Computed values

According to rev-vdW-DF2, Ru(cymene) adsorbed on Ru(10-15) precovered with 8.9 O per nm² (1.69 nm² cell, cymene: p-cymene) (remark: the layer has a lower arrangement that the search missed; the search may have missed a lower arrangement of the layer) has a shortest bond from adsorbate Ru to surface Ru of 2.65 Å, a longest Ru-C bond length within the adsorbate of 2.36 Å and a longest C-C bond length within the adsorbate of 1.54 Å.